Simulation summary

MgSn2O5 (magnesium tin oxide) in #63, (001)-oriented surface, 5.1 Å film | PBE+D3(BJ) | ionisation energy 5.69 eV
As4 Ga2 In3 Sb1 in #44, (100)-oriented surface, 4.2 Å film | DFT-PBE | ionisation energy 4.85 eV
S1 Se5 W3, nanosheet | HSEsol (remark: doubtful) | ionisation energy 5.54 eV
GaAlN2 (gallium aluminum nitride) in #156, (11-20)-oriented surface, 9.4 Å film | HSE06@PBE | ionisation energy 6.72 eV
Pb2 S1 Se1 in #129, (100)-oriented surface, 8.6 Å film | HSE06@PBE | ionisation energy 4.88 eV
Cs2 F3 H3 Pt1 in #42, (110)-oriented surface, 9.3 Å film | DFT-r2SCAN | ionisation energy 5.75 eV
Cd4ZnTe5 (cadmium zinc telluride) in #160, (11-20)-oriented surface, 6.8 Å film | DFT-r2SCAN | ionisation energy 5.51 eV
4H-SiC, (10-10)-oriented surface, 8.0 Å film, hydrogen-capped | DFT-PBE | ionisation energy 5.02 eV
Hf1 Pt3 S3 Se3 Te2, nanosheet | DFT-PBEsol (remark: doubtful) | ionisation energy 4.93 eV
InGaS3 (indium gallium sulfide) in #9, (010)-oriented surface, 13.3 Å film | HSE06@PBE | ionisation energy 6.66 eV
Cd3 Hg1 S2 Se2 in #8, (010)-oriented surface, 10.8 Å film | DFT-PBE | ionisation energy 5.68 eV
NaYS2 (sodium yttrium sulfide) in #166, (11-20)-oriented surface, 6.0 Å film | DFT-r2SCAN | ionisation energy 4.70 eV